According to DFT (PBE), TiPtSi2 in Pmn21 has a distance from Si to its farthest first-shell neighbor of 2.663 Å.
According to PBE+D2, ScInN$_2$ in R$\bar{3}$m, #166 has an electron band mass of 0.73 m0.